* AgZn5Ga4 (R-3m), neutral N interstitial, 40-atom cell, from the pure elements: GGA-PBEsol defect formation enthalpy ΔHf 1.02 eV
* LiVSe2 (R3m), (11-20) surface, 10.1 Å film: r²SCAN CBM depth below vacuum 4.38 eV